compound & space group & case & theory & remark & result & experiment \\
\hline
CuInSiSe4 & I-4 & - & Boltzmann equation in r²SCAN+rVV10 & - & relative coherence contribution to the lattice thermal conductivity at 300 K (BTE, r2SCAN) 1.36 %; ratio of maximum to minimum directional lattice thermal conductivity at 300 K from the Boltzmann transport equation with the r2SCAN functional 1.41; lattice thermal conductivity along the least conductive direction at 300 K (BTE, r2SCAN) 4.43 W m⁻¹ K⁻¹; average relative linewidth ⟨Γ/ω⟩ at 300 K from the r2SCAN phonon Boltzmann equation 1.71 %; average κ$_{L}$ at 300 K (BTE, r2SCAN) 5.03 W m⁻¹ K⁻¹; direction-averaged lattice thermal conductivity κ$_{L}$ for 20 nm grains at 300 K from dispersion-corrected r2SCAN 1.228 W m⁻¹ K⁻¹ & - \\
clinohedrite (CaZnSiO$_{4}$·H$_{2}$O) & - & - & r2SCAN meta-GGA & - & mass per unit volume 3.35 g/cm³; energy above the lowest-energy combination of other phases -11 meV/atom; cohesive energy E$_{c}$ 5.00 eV atom⁻¹ & density = 3.33 g/cm³ (clinohedrite, specific gravity of mineral) \\
FeAsO4 & Imma & - & r²SCAN+U & - & net spin moment 0.00 μB/atom & - \\
Y2MgZn3 & P-3m1 & (0001) surface & r2SCAN meta-GGA & - & work function Φ 3.36 eV & - \\
Bi$_{2}$Pd$_{2}$Sr(0 1 3) surface & P2$_{1}$/m, monoclinic & - & r²SCAN+rVV10 & - & surface energy 0.82 J/m2 & - \\
Sc3TaZn3 & R3m & - & r2SCAN meta-GGA & - & mass per unit volume 6.37 g/cm³; energy above the lowest-energy combination of other phases 273 meV/atom; cohesive energy E$_{c}$ 3.57 eV atom⁻¹; D(E$_{F}$) 0.58 per eV per atom & - \\
PdCd$_{6}$O$_{8}$ & Fm$\bar{3}$m, cubic & - & HSE06 hybrid DFT & - & theoretical bandgap 1.52 eV & - \\
InCd$_{11}$(2 1 1) surface & I4$_{1}$/amd, tetragonal & - & r2SCAN meta-GGA & perhaps lowered by a distortion & surface energy 0.51 J/m2 & - \\
SrSiF$_{6}$ & R$\bar{3}$m, rhombohedral & - & HSE06 hybrid DFT & - & theoretical bandgap 10.20 eV & - \\
IrLaGe & I4$_{1}$md, tetragonal & - & r²SCAN, harmonic & - & RMS displacement of Ge along one axis at 298 K (r2SCAN) 0.0948 angstrom & - \\
NiMgF$_{6}$ & R$\bar{3}$, rhombohedral & - & r2SCAN meta-GGA & - & mass per unit volume 3.73 g/cm³; energy above the lowest-energy combination of other phases -83 meV/atom; cohesive energy E$_{c}$ 3.96 eV atom⁻¹ & - \\
Au$_{4}$LiNa$_{2}$ & R$\bar{3}$m, rhombohedral & - & r2SCAN meta-GGA & - & rms Fermi velocity 9.69 10⁵ m/s; ħω_p,a 4.15 eV; b-axis plasma frequency 4.15 eV; ω$_{p}$,c 4.14 eV & - \\
Cu3Mn3O8 & P43212 & - & r²SCAN+U & - & net spin moment 0.57 μB/atom & - \\
Nb$_{5}$Sb$_{4}$(1 2 0) surface & I4/m, tetragonal & - & DFT (PBEsol) & - & work function Φ 4.59 eV & - \\
Cu$_{2}$RaO$_{3}$ & Cmmm, orthorhombic & - & r²SCAN+U & - & net spin moment 0.00 μB/atom & - \\
Al$_{2}$SrSiO$_{3}$N$_{2}$ & P2$_{1}$2$_{1}$2$_{1}$, orthorhombic & - & r2SCAN meta-GGA & - & bulk modulus K 126 GPa & - \\
SrP3 & C2/m & - & derived from AMSET without the carriers' screening of phonons (r²SCAN's bands fitted to HSE06's, with spin-orbit coupling), and from the phonons' Boltzmann equation (r²SCAN) & - & n-type zT_max at 600 K with κ$_{lat}$ extrapolated from 300 K 0.448 & - \\
CdAg$_{8}$ & I4/mmm, tetragonal & - & r2SCAN meta-GGA & - & modulus of rigidity (G) 28 GPa; Young's modulus E 78 GPa & - \\
Sc$_{3}$AsS$_{2}$ & Immm, orthorhombic & - & isotropic Eliashberg theory in r²SCAN & - & r2SCAN superconducting transition temperature from isotropic Eliashberg theory including any spin-orbit correction 0.6 K & - \\
SrSeO$_{4}$(1 0 1) surface & I4$_{1}$/a, tetragonal & - & r²SCAN+rVV10 & - & surface energy 0.78 J/m2 & - \\
Ga$_{3}$NiHf$_{2}$ & Cm, monoclinic & - & the Boltzmann equation for a metal (on r²SCAN's electron-phonon coupling, with PBEsol's spin-orbit correction) & - & electron mean free path λ at 300 K (r2SCAN, with any SOC correction) 5.3 nm; phonon-limited electrical resistivity at 300 K 37.20 micro-ohm cm; r2SCAN resistivity of a square wire of width 8 nm at 300 K, including any spin-orbit correction 54.7 micro-ohm cm; τ$_{Drude}$ (300 K, r2SCAN, SOC-corrected where applicable) 10.9 fs; resistivity anisotropy ρ$_{max}$/ρ$_{min}$ (r2SCAN, with any spin-orbit correction) 1.85; r2SCAN electron-phonon resistivity at 300 K in the lowest-resistivity direction, including any SOC correction 26.62 micro-ohm cm & - \\
Ti3MoC4 & R-3m & (01-18) surface & r2SCAN meta-GGA & - & work function Φ 4.01 eV & - \\
Cr$_{2}$CoO$_{4}$ spinel & - & - & Boltzmann equation in r²SCAN & - & relative coherence contribution to the lattice thermal conductivity at 300 K (BTE, r2SCAN) 1.21 %; average relative linewidth ⟨Γ/ω⟩ at 300 K from the r2SCAN phonon Boltzmann equation 0.48 % & - \\
Co8GaGe7 & R3 & - & r2SCAN meta-GGA & - & maximum local magnetic moment 0.93 μB; μ_0M_s 0.00 T; modulus of the electron spin polarization P(E$_{F}$) 0.00 %; energy advantage of parallel spin alignment over the best alternative arrangement -9 meV per magnetic atom & - \\